First-principles data

compound; space group; case; functional; remark; result
O2 as a molecular interstitial in an amorphous oxide with cation composition Ga:Zn = 2:1; -; next to a void, where at charge 0 it settles as molecular O2 in the triplet state, both O atoms lacking bonds to metal cations; HSE06 (relaxed in HSE06); "a learned potential made the glass; not checked against measurements, and a related check on crystals missed; one site in one model"; "transition level ε(0/2-) measured down from the CBM 0.68 eV; transition level ε(0/-) measured down from the CBM 0.88 eV; transition level ε(-/2-) measured down from the CBM 0.48 eV"
reaction of adsorbed cyclo[C(CHCH3)CHCHCHCHCH] with adsorbed O to adsorbed cyclo[C(CHCH2)CHCHCHCHCH] and OH on Ru(0001); -; -; rev-vdW-DF2; -; "r(C···H) of the scissile bond in the transition structure 1.49 Å; TS H···O distance (bond formation) 1.24 Å; magnitude of the TS imaginary frequency with the slab atoms held fixed 1396 cm⁻¹; net atomic Bader charges summed over the adsorbate in the transition state -1.22 e; zero-point vibrational energy correction to the forward reaction barrier -0.14 eV"
added Ga atom in a-AlN; -; charge 0 e, most stable site in each amorphous cell, cell-averaged; r2SCAN+rVV10 on r2SCAN geometries; "not checked against measurements; a learned potential made the glass; charge or spin leaves the guest in some cells"; "heat of solution relative to bulk Ga 1.85 eV; solution energy (atomic Ga reference) -1.18 eV"
the gas-phase dissociation Ru(EtCp)Et(CO) → Ru(EtCp)Et + CO; -; -; r2SCAN-D4//ωB97X-D3(BJ); not checked against measurements; ΔE_diss(0 K) 2.56 eV
niobium metal; Im-3m; point defect Rh(Nb); r2SCAN + defect scattering theory; -; residual resistivity per atomic percent in the dilute limit 1.94 μΩ cm per at.%
germanium; -; point defect N(Ge), at the measured lattice, charge 0, spin 1/2, about C3v symmetry, nucleus: Ge with 4 Ge at 2.44 to 2.49 Å, 2.49 Å from the atom with the most spin, mean of 6 alike; r2SCAN on HSE06 geometries; "probably depends on the cell's size; sensitive to the k-mesh; rough, as it's sensitive to the k-mesh; the isotropic part lacks core polarization"; "⁷³Ge isotropic HF parameter a -8.06 MHz; ⁷³Ge axial hyperfine parameter b (defined by A∥ = a + 2b) -0.66 MHz"
amorphous In-Ga-Zn oxide (In:Ga:Zn = 2:1:1); -; "O atom (bonded to 3 In and 1 Zn; 3.51 Å from the defect) at interstitial H (charge +1; as a hydroxyl; nearest metals In at 2.6 Å, In at 2.7 Å, In at 2.7 Å, Zn at 2.8 Å and Ga at 3.2 Å)"; r2SCAN meta-GGA; "not checked against measurements; a learned potential made the glass; without the cell's charged background, about 0.2 eV higher per unit of positive charge; with the core hole its sign may differ"; "initial-state O 1s core-level shift (CLS) from the mean O binding energy in the defect-free film 0.55 eV; initial-state ΔBE(O 1s) vs. the same atom without the defect 0.29 eV"
pristine β-Si3N4(10-10); -; "surface N atom (bonded to 2 Si; level with the surface's top heavy atom; one of 6 alike)"; r2SCAN on r2SCAN+rVV10 geometries; -; "Bader charge on N in the ground state -2.17 e; Bader charge on core-ionised N, counting the hole's positive charge -1.61 e"
low-density amorphous InGaZnO4 (4.75 g/cm³); -; "O atom (of a hydroxyl; neighbours Zn at 2.08 Å (which has 4 O), Zn at 2.13 Å (4 O), In at 2.17 Å (5 O); H at 0.971 Å; 0.97 Å from the defect) at interstitial H (charge -1; as a hydroxyl; nearest metals Zn at 2.5 Å, In at 2.6 Å, Zn at 2.6 Å, In at 3.0 Å and Zn at 3.0 Å)"; r2SCAN meta-GGA; "not checked against measurements; a learned potential made the glass; it may ionize in a larger cell; metals trap two of the electrons, and in HSE06 such forms are almost never as stable as charge +1; without the cell's charged background, about 0.2 eV higher per unit of positive charge; with the core hole its sign may differ"; "initial-state O 1s core-level shift (CLS) from the mean O binding energy in the defect-free film 1.14 eV; initial-state ΔBE(O 1s) vs. the same atom without the defect 1.43 eV"
free-standing (100) slab of polar orthorhombic (Pca21) ZrO2 with 6 cation layers; -; bulk P along [001], H2O surface density of 1 per 26 Å² on each of the two faces; HSE06 on r2SCAN+rVV10 geometries; "this method missed its lab check; sensitive to the arrangement of H; the k-mesh can miss a band edge"; ionisation energy I from bulk E_v (mean of top and bottom faces) 7.94 eV
MgO; Fm-3m; B on Mg's site next to Ti on Mg's site, charge +2, C1 but nearly Cs symmetry, local vibrational mode: the 4th highest of 4; r2SCAN meta-GGA; its lab check passed, but had no case like this; "harmonic frequency 758 cm⁻¹; harmonic vibrational frequency with the defect's ¹¹B replaced by ¹⁰B 780 cm⁻¹"
amorphous 1:1:4 indium-gallium-zinc oxide; -; metal with a share of the trapped electrons at an O vacancy (charge 0); LAK ΔSCF on r2SCAN geometries; "not checked against measurements; a learned potential made the glass"; "average Zn 2p binding energy shift for 13 sites occupied by Zn, with respect to the Zn average in the defect-free film 0.14 eV; lowest shift in Zn 2p core-electron binding energy (ΔCEBE) among 13 zinc sites, measured from the zinc mean in the defect-free film -0.16 eV; Zn 2p core-level shift (CLS) from the mean Zn 2p BE of the defect-free film, maximum across the 13 sites that are Zn 0.80 eV; 1-sigma scatter of the Zn 2p core-electron binding energy shift (ΔCEBE) across 13 sites where the atom concerned is zinc 0.30 eV"
isolated neutral Nb–Sb atom pair; -; lowest-lying state found, rV(r)/(Z_1Z_2) in atomic units; scalar-relativistic r2SCAN; not checked against measurements; "screening function at r = 0.8 Å 0.0160; screening function at r = 0.9 Å 0.0112; screening function at r = 1 Å 0.00811; screening function at r = 1.1 Å 0.00596; screening function at r = 1.2 Å 0.00440; screening function at r = 1.3 Å 0.00321"
clean RuAl(110) surface; -; "surface Ru atom (bonded to H, 6 Al and 4 Ru; 0.1 Å above the adsorbate-free surface's top heavy atom) beside reacted SiH(NMe2)3 (split into C6H18N3Si (on Ru) and H (on Ru)), surface coverage 1.00 nm⁻²"; r2SCAN on r2SCAN+rVV10 geometries; other products may be lower; "Bader charge on Ru in the ground state -1.66 e; Bader charge on core-ionised Ru, counting the hole's positive charge -1.51 e"
isolated neutral La–Lu atom pair; -; energy: CM frame, scattering: classical, potential: repulsive part, state: lowest found; scalar-relativistic LDA; not checked against measurements; "momentum transfer cross-section σ_mt at a collision energy of 100 eV 5.50 Å²; momentum transfer cross-section σ_mt at a collision energy of 300 eV 3.60 Å²; momentum transfer cross-section σ_mt at a collision energy of 1000 eV 2.08 Å²; momentum transfer cross-section σ_mt at a collision energy of 3000 eV 1.18 Å²"
bixbyite indium sesquioxide; Ia-3; point defect Au(In), +2 charge state, on the 6-fold coordinated In site (In–O = 2.18 Å); r2SCAN meta-GGA; -; "avg. Bader charge (6 O sites, 2.0 Å from defect center) -1.06 e; avg. Bader charge (6 In sites, 3.4 Å from defect center) 1.93 e; avg. Bader charge (3 In sites, 3.9 Å from defect center) 1.93 e"